DFT results

DFT (r2SCAN) run on RbAuAl2Te4 [P2/m] finished: formation energy from the elements = -0.62 eV/atom
DFT (r2SCAN) run on bismuth vanadium tetraoxide [Pnc2] finished: formation energy from the elements = -2.03 eV/atom
DFT (r2SCAN) run on AlMo2Nb [Fm-3m] finished: energy width of the hyperbolic regime = 0.00 eV, metric chroma (C*) = 3, L* = 77, CIELAB a* = 2, CIE b* = -1, lowest plasma energy E_p over electric-field directions = 5.40 eV
Boltzmann equation in r²SCAN+U run on VMgO2 [P4/mmm], temperature: 300 finished: mean relative phonon linewidth at 300 K (BTE, r2SCAN+U) = 0.80 %, relative contribution of phonon coherences to the lattice thermal conductivity at 300 K (BTE, r2SCAN+U) = 0.46 %
r²SCAN+rVV10 run on In2CuAgTe4 [I-42m] finished: net magnetization = 0.00 μ_B/atom
DFT (r2SCAN) run on BaMg2Cd4 [I4/mmm] finished: net magnetization = 0.00 μ_B/atom
DFT (PBEsol) run on Sn3Au2PtLu3 [Imm2] finished: V/N = 23.3 Å^3/atom
r²SCANh run on Ti2HgO5 [P-1] finished: formation energy from the elements = -2.56 eV/atom